r2SCAN+rVV10 run on Sn4O(PO4)2 (I-42m, no. 121) finished: relative mass loss Δm/m_0 for the first O2 release step = 2.4 %